Computed values

monoclinic Al3YN4 (Cm, no. 8), Au_{Al} center, ordered alloy, Wyckoff position 2a, coordinated by 4 N at an average distance of 1.96 Å
functional: DD-RSH-CAM
remark: a charge may not be stable; a further charge may be stable
lowest thermodynamically stable charge state: -4 e

2H-WS2, Fe_{W} center
functional: HSE06
remark: less sure for a partly filled d or f shell; a charge may not be stable; this method missed its lab check
(2-/4-) defect level below the bottom of the conduction band: 0.12 eV

wurtzite AlN, Si_{Al}-B_{Al} associate, charge -1, C1 symmetry, local vibrational mode: the 3rd highest of 4, mostly of atoms other than the defect's Si and B, in a phonon gap
functional: PBEsol at r2SCAN's lattice
remark: its lab check passed, but had no case like this
harm. freq.: 588 1/cm

H_i in a-In-Ga-Sn-O (In:Ga:Sn = 4:1:1), averaged across sites
functional: HISS + transition-state theory with r2SCAN prefactors
remark: a learned potential made the glass; not checked against measurements; in r2SCAN it would probably ionise first at most sites
log10 of the hop rate (s⁻¹) for the lowest-barrier H jump between metal atoms, charge state -1, 100 °C: 0.5
log10 of the hop rate (s⁻¹) for the lowest-barrier H jump between metal atoms, charge state -1, 250 °C: 4.2
log10 of the hop rate (s⁻¹) for the lowest-barrier H jump between metal atoms, charge state -1, 400 °C: 6.2

C dangling bond with three Si back bonds near the interface of SiO2 on 4H-SiC{0001} polar faces, 0.8 Å into the 4H-SiC from interface 2, the C face, (000-1), of 4H-SiC against SiO2, total charge 0, reaction: C-H + H2O → C-OH + H2
functional: r2SCAN+rVV10 + transition-state theory with a kT/h prefactor
remark: one path at one site in one model; a lower spin state wasn't relaxed; not checked against measurements
log10(kf/s⁻¹) with zero-point energy correction at 125 °C: -60.0
log10(kf/s⁻¹) with zero-point energy correction at 400 °C: -30.0
log10 of the ZPE-corrected reverse rate constant in s⁻¹ at 125 °C: -34.8
log10 of the ZPE-corrected reverse rate constant in s⁻¹ at 400 °C: -15.1

gaseous CH2, name: methylene
functional: binary-encounter-Bethe (BEB) theory on G0W0 levels//ωB97X-D3(BJ)
remark: not checked against measurements
total electron ionization cross section at 100 eV: 2.80 Å²
total electron ionization cross section at 200 eV: 2.19 Å²
total electron ionization cross section at 500 eV: 1.27 Å²
total electron ionization cross section at 1000 eV: 0.763 Å²

VN (P-6m2), Pt migration by the vacancy mechanism, on N's site, paired with a vacancy of N
functional: optB86b-vdW on r2SCAN geometries
remark: the same calculation in r2SCAN missed its lab check; may not be converged with the cell's size; an upper bound
activation energy of diffusion at a fixed vacancy concentration: 2.38 eV

a-InZnO (In:Zn = 1:2), O atom (bonded to 1 In and 3 Zn; 3.17 Å from the defect) at interstitial H (charge -1; as a hydroxyl; nearest metals Zn at 2.2 Å, Zn at 2.5 Å, Zn at 2.6 Å, In at 2.8 Å and In at 2.9 Å)
functional: r2SCAN
remark: such values missed their lab check; a learned potential made the glass; it may ionize in a larger cell; metals trap two of the electrons, and in HSE06 such forms are almost never as stable as charge +1
electric quadrupole coupling constant C_Q of the O-17 nucleus: 3.68 MHz
EFG asymmetry parameter η: 0.65

wurtzite ZnO with Y on 4.17% of the cation sites and compensating vacancies on 2.08% of the cation sites, stress-free, one quasi-random Zn45Y2O48 cell
functional: PBEsol
remark: the same calculation in r2SCAN+rVV10 missed its lab check
ε∞,⊥: 5.01
out-of-plane optical dielectric constant (parallel to c): 5.07

isolated slab with 6 metal-atom layers built from bulk antipolar Pbca Hf0.5Zr0.5O2 in the (001) orientation, indexed on a 10.0 × 5.2 × 5.1 Å cell, Hf and Zr in alternate planes, bare, doped with 1 La for Hf and 1 interstitial H per 53 Å² cell, dopants in the outermost cation layer
functional: LDA on r2SCAN+rVV10 geometries
remark: not checked against measurements; includes a lasting rearrangement of the host
dissolution energy of hexagonal La2O3 together with H2O (displaced host cations form monoclinic HfO2): -2.489 eV per La
change in vacuum-level discontinuity on dopant incorporation (surface near the dopants minus remote surface): -0.45 eV

4H-SiC, C_{i}-P_{C} associate, at the h site of C, total magnetic moment 0 μ_B for q = +1 and 1 μ_B for q = 0
functional: HISS
remark: may be a broken-symmetry spin state; it has rearranged away from the named sites; this method missed its lab check
(+/0) defect level above the top of the valence band: 2.62 eV
(+/0) defect level below the bottom of the conduction band: 1.06 eV

diamond cubic Si, Ni_{i}-In_{Si} associate, spin state with total moment 0 μB for defect charge +1 and 1 μB for defect charge 0
functional: HISS
remark: a lower electronic state was found; such values missed their lab check
vertical transition energy for radiative electron capture, initial charge state +1: 1.14 eV
Franck-Condon photoionization energy for hole release from charge +1: 0.28 eV

amorphous In-Ga-Zn-O (In:Ga:Zn = 4:1:1), O atom (bonded to 3 In; 3.18 Å from the defect) at interstitial H (charge -1; as H on metal; nearest metals Zn at 1.7 Å, In at 1.8 Å, Ga at 2.8 Å, In at 3.3 Å and In at 3.4 Å)
functional: LAK on r2SCAN geometries
remark: such values missed their lab check; a learned potential made the glass; usually not the lowest form at this charge
electric quadrupole coupling constant C_Q of the O-17 nucleus: 5.09 MHz

rock salt AlN with Ga on 8.33% of the cation sites and Lu on 8.33% of the cation sites, stress-free, one quasi-random Al40Ga4Lu4N48 cell
functional: r2SCAN+rVV10
average Bader charge per Al atom: 2.54 e
average Bader charge per Lu atom: 1.95 e
average Bader charge per Ga atom: 1.75 e
average Bader charge per N atom: -2.42 e

tungsten on the gallium site near the interface of a-Al2O3 on a-InGa3Zn2O8, a-InGa3Zn2O8 side, 0.6 Å from interface 1, site with 4 O nearest neighbors
functional: HSE06
remark: one site in one model
integrated spin density in charge state +1: 0.00 Bohr magnetons
minimum bond length at the W atom (W–O bond), charge state +1: 1.719 Å
IAO atomic charge of W for the defect in charge state +1: 1.40 e

gaseous IrCp(CO)(PMe3), name: carbonyl(cyclopentadienyl)(trimethylphosphine)iridium
functional: G0W0@ωB97X-D3(BJ)//ωB97X-D3(BJ)
remark: not checked against measurements
binding energy of occupied level 19, counted from the highest, with levels of like energy grouped: 17.7 eV
binding energy of occupied level 20, counted from the highest, with levels of like energy grouped: 17.9 eV
binding energy of occupied level 21, counted from the highest, with levels of like energy grouped: 18.3 eV
binding energy of occupied level 22, counted from the highest, with levels of like energy grouped: 22.5 eV
binding energy of occupied level 23, counted from the highest, with levels of like energy grouped: 22.7 eV
binding energy of occupied level 24, counted from the highest, with levels of like energy grouped: 24.6 eV